| Crystal | Symmetry | Case | Functional | Valence band maximum below the vacuum level [eV] |
|---|---|---|---|---|
| LuNa3Cl6 | R-3, rhombohedral | (11-20)-oriented surface, 14.0 Å slab | BLYP+D3 | 6.65 |
| VAuAg2S4 | I-42m, tetragonal | (100)-oriented surface, 5.5 Å slab | hybrid DFT (HSE06) | 6.26 |
| Zr3Ba2O8 | C2/m, monoclinic | (110)-oriented surface, 17.2 Å slab | SG4 | 4.88 |
| AlCsSe2 | C2/c, monoclinic | (001)-oriented surface, 16.6 Å slab | HSEsol | 5.74 |